compound  space group  system  functional  remark  vacuum work function [eV]
(11-20)-oriented YMnC2 surface  No. 194  8.4 Å film  HSE06  doubtful  2.75